DFT results

cubic vacancy-ordered double perovskite rubidium hexaiodotellurate | PBEsol | mean clamped-ion dielectric constant: 5.995 | static refractive index n(0) averaged over directions: 2.448 | double refraction (ne − no): 0.000
cubic intermetallic Ag₃Al (Pm3̄m) | r2SCAN | theoretical E_gap: 0.00 eV
BeCu2GeSe4 (I-4) | PET-OMat-S (machine-learned potential) | formation energy: -0.38 eV per atom
trigonal calcium magnesium copper phosphide Ca₃Mg₂Cu₂P₄ (P3̄m1) | r2SCAN | me*: 0.55 m_0
tetragonal titanium vanadium ruthenium silicide TiVRu₂Si₄ (P4/mmm), at the lattice parameters of TiVNi₂Si₄ | HSE06 (remark: doubtful) | lowest zone-center optical phonon frequency (negative if imaginary): -129.6 cm⁻¹
In2Al2P3Sb (R3m), +2% biaxial strain in the (11-20) plane, other dimensions held | evGW@r2SCAN | theoretical direct gap Eg,dir: 1.142 eV
rhombohedral ZnSiSe₃ (R3̄) | r2SCAN | me*: 0.13 m_0
CaLu2AlO (P4/mmm), on the lattice of CaY2AlO | HSE06 | theoretical E_gap: 0.00 eV